Calculated properties

Task: estimate the r²SCAN-D4/SMD//B3LYP-D4 result for the aqueous reaction NH2OH + Si(NH2)3(NHSiH3) → Si(NH2)3(ONH2) + SiH3(NH2) (undissociated molecules at 1 mol/L in pure water, no explicit solvent) (remark: checked against only a few measurements).
Answer: reaction free energy at 25 °C -29.2 kJ/mol

Task: estimate the RPBE//rev-vdW-DF2 result for the reaction SiH4* → SiH3* + H* on Si-terminated ZrSi2(021) (axes c < a < b) (remark: DFT didn't follow the whole path; the reactant is unbound in this method, so this means little).
Answer: forward barrier E_a,fwd, referenced to the adsorbed reactant 0.27 eV

Q: What does PBE0-D3(BJ)//ωB97X-D3(BJ) give for the gas-phase dissociation n-C6H14 → nPr + nPr (parent molecule: hexane) (remark: not checked against measurements)?
A: The bond cleavage energy at 0 K is 3.59 eV.

Task: estimate the r²SCAN+rVV10 result for wurtzite Al0.75Sc0.25N co-doped with Zn on 8.33% of cation sites and O on 8.33% of anion sites (fully relaxed, single Al32Sc12Zn4N44O4 SQS).
Answer: volume per cation 22.62 Å^3, c/a ratio 1.554 and average internal cell parameter u, in units of c 0.3912

Task: estimate the LAK ΔSCF on r²SCAN geometries result for an O atom (neighbours Ga at 1.88 Å (which has 4 O), Zn at 2.01 Å (4 O), Zn at 2.06 Å (4 O), Zn at 2.17 Å (4 O)) in gallium zinc oxide (amorphous, 1 Ga per 5 Zn) (pristine, quenched model 1) (remark: not checked against measurements; a learned potential made the glass).
Answer: E_B(O 1s) − ⟨E_B(O 1s, defect-free film)⟩ -0.02 eV

Q: What does scalar-relativistic r²SCAN give for an isolated pair of neutral Si and V atoms (lowest electronic state found, the interaction energy over the bare nuclei's repulsion) (remark: not checked against measurements; r2SCAN's free V atom has a configuration that isn't the lowest in CCSD(T))?
A: The screening function Φ(R = 0.8 Å) is 0.0299, the screening function Φ(R = 0.9 Å) is 0.0209, the screening function Φ(R = 1 Å) is 0.0141, the screening function Φ(R = 1.1 Å) is 0.00954, the screening function Φ(R = 1.2 Å) is 0.00647 and the screening function Φ(R = 1.3 Å) is 0.00439.

Task: estimate the optB88-vdW//rev-vdW-DF2 result for Si-terminated Mo5Si3(110) with an adlayer of CH3O (1.01 nm² surface supercell) (remark: not checked against measurements; the surface itself rearranges; may be far too high, as forms that rebuild the surface were set aside).
Answer: adsorbate formation energy, averaged over all adsorbates at 12.9/nm², with respect to CH4(g), H2O(g) and H2(g) 0.81 eV

Task: estimate the PBEsol + Landauer transport result for P at the Σ9 (221)[1-10] symmetric tilt grain boundary in fcc Rh (interstitial, 4.62 solute atoms per nm²) (remark: the same calculation in r2SCAN missed its lab check on pure metals' clean boundaries; may not be converged).
Answer: additional specific resistance due to the solute 0.112 fΩ m², specific resistance (resistance × area) 0.519 fΩ m², average probability of electron reflection 53.8 % and Landauer conductance per unit area 1.036 ×10¹⁵ S/m²

Task: estimate the PBEsol + non-self-consistent spin-orbit coupling on rescaled r²SCAN geometries result for a substrate-free layer, 1.15 nm thick, parallel to the (111) plane of Nb (#229) (at 300 K, for charge transport in the [1-21] direction in a slab of 12 atomic planes) (remark: not checked against measurements; functionals differ widely on its moments).
Answer: Sharvin conductance per width G_Sh/W at a Fermi-level offset of -0.2 eV 12.1 G₀/nm, Sharvin conductance per width G_Sh/W at a Fermi-level offset of -0.1 eV 8.33 G₀/nm, Sharvin conductance per width G_Sh/W at a Fermi-level offset of +0.1 eV 7.69 G₀/nm and Sharvin conductance per width G_Sh/W at a Fermi-level offset of +0.2 eV 8.41 G₀/nm

Task: estimate the ωB97X-D3(BJ) result for the gas-phase encounter complex of C6H5NH2 and Si(OCH3)(OSiH3)3 leading to CH3OH and Si(OSiH3)3(NHC6H5) (singlet; second reactant: a molecular model of a methoxy group; surface modeled: silica).
Answer: d(Si–N) for the bond formed by the reaction 3.33 Å and Mayer bond order (MBO) of the Si–N bond created during the reaction 0.03

Task: estimate the RPBE result for Au (#225) (shear plane (111), shear direction [-1-12], remaining stresses zero) (remark: past the first instability in r2SCAN).
Answer: true shear stress at a shear strain of 10.5% 1.41 GPa, true shear stress at a shear strain of 14% 1.56 GPa, true shear stress at a shear strain of 16.2% 1.58 GPa, true shear stress at a shear strain of 17.5% 1.58 GPa, true shear stress at a shear strain of 19.2% 1.54 GPa and true shear stress at a shear strain of 21% 1.46 GPa

Q: What does r²SCAN+rVV10 on rescaled rev-vdW-DF2 geometries give for one Cu-for-Si substitution 1.9 Å deep in PtSi(011) with Si termination (cell edges b₀ < a₀ < c₀) (remark: the same calculation in rev-vdW-DF2 missed its lab check on pure metals)?
A: The substitution energy of Cu for Si relative to bulk Cu and bulk Si is 0.92 eV and the impurity segregation energy, E(this site) − E(same site type 5.1 Å deep) is 0.43 eV.